First-principles data

## YRhSi₃ (space group I4mm)
DFT (r2SCAN) results
principal component of the electric field gradient at the yttrium site: 2.20 ×10²¹ V/m²
yttrium electric field gradient (EFG) asymmetry parameter: 0.00
principal component of the electric field gradient at the rhodium site: -3.28 ×10²¹ V/m²
rhodium electric field gradient (EFG) asymmetry parameter: 0.00

## Fe₈Co₂Ge (space group C2/m)
DFT (r2SCAN) results
principal component of the electric field gradient at the cobalt site: 2.20 ×10²¹ V/m²
cobalt electric field gradient (EFG) asymmetry parameter: 0.95
Co quadrupolar coupling constant C_Q (absolute value): 22.3 MHz
highest NQR transition frequency for Co: 4.32 MHz
principal component of the electric field gradient at the germanium site: 4.59 ×10²¹ V/m²
germanium electric field gradient (EFG) asymmetry parameter: 0.36